Computed values

We ran HISS on V_O defect in the interface region of Al2SiO5 on GaN(0001) (3.0 Å into a-Al2SiO5, interface 1 = Ga-face (0001) GaN in contact with Al2SiO5, site bonded to 1 Al + 1 Si) (remark: one site in one model; includes a wider rearrangement of the stack; not converged with the cell's size; a lower structure may be missing; the same calculation in HSE06 missed its lab check) and found that its (+2/0) charge transition level above the VBM of GaN is 2.63 eV.

When a near-interface Si dangling bond (3 × N back bonds) with SH added, Si3N4 on polar GaN faces (amorphous Si3N4 on GaN(000-1) (N face), interface no. 2, 1.0 Å from the interface into the Si3N4) is calculated with DFT (r2SCAN) (remark: one site in one model; one charge is only metastable; the glass itself may hold the carrier; a lower structure may be missing; the passivant also bonds to other atoms; the passivant doesn't stay bonded at the defect; the defect moves or rebonds away from this site; the same calculation in HSE06 missed its lab check), the (+3/+2) charge transition level above the VBM of GaN is 0.07 eV.

We ran HISS on V_N defect in the interface region of Al2O3 on GaN(0001) (4.1 Å inside GaN from interface 1, Al2O3/GaN on the (0001) Ga face) (remark: one site in one model; the same calculation in HSE06 missed its lab check) and found that its (+3/+1) charge transition level above the VBM of GaN is 0.90 eV, its (+1/0) charge transition level above the VBM of GaN is 3.49 eV and its (0/-1) charge transition level above the VBM of GaN is 3.54 eV.

When vacant Ga site near the interface of pseudomorphic Al0.25Ga0.75N on GaN(0001) (1.0 Å into the GaN from interface 1 (Ga-face (0001) GaN against Al0.25Ga0.75N), site bonded to 4 N) is calculated with HISS (remark: one site in one model; the same calculation in HSE06 missed its lab check), the (0/-1) charge transition level above the VBM of GaN is 1.73 eV, the (-1/-2) charge transition level above the VBM of GaN is 2.28 eV and the (-2/-3) charge transition level above the VBM of GaN is 2.70 eV.

When an N vacancy with added H near the interface of SiO2 on the polar faces of GaN (5.9 Å into the GaN from interface 2, the N face, (000-1), of GaN against SiO2) is calculated with DFT (r2SCAN) (remark: one site in one model; one charge is only metastable; the passivant doesn't stay bonded at the defect; an unsure charge correction; its depth differs with its charge; the same calculation in HSE06 missed its lab check), the (+4/+2) charge transition level above the VBM of GaN is -0.31 eV and the (+3/+2) charge transition level above the VBM of GaN is -0.78 eV.

We ran hybrid DFT (HSE06) on a near-interface Ga vacancy, HfO2 on (0001) GaN (1.6 Å into the GaN from interface 2 (N-face (000-1) GaN against HfO2), site bonded to 4 N) (remark: one site in one model; includes a wider rearrangement of the stack; not converged with the cell's size; this method missed its lab check) and found that its (+2/+1) charge transition level above the VBM of GaN is 1.43 eV, its Ec − E(+2/+1), GaN is 1.78 eV, its thermodynamic charge-state transition energy (+2/+1) measured from the valence band top of amorphous HfO2 is 2.10 eV, its EC − Et (+2/+1, a-HfO2) is 3.45 eV, its (+1/0) charge transition level above the VBM of GaN is 1.89 eV and its Ec − E(+1/0), GaN is 1.32 eV.

We ran TASK on vacant Ga site near the interface of pseudomorphic Al0.5Ga0.5N on GaN(0001) (6.2 Å into the GaN from interface 1 (Ga-face (0001) GaN against Al0.5Ga0.5N), site bonded to 4 N) (remark: one site in one model; a metastable level in HSE06; the defect moves or rebonds away from this site; the same calculation in HSE06 missed its lab check) and found that its (+3/+2) charge transition level above the VBM of GaN is 0.45 eV.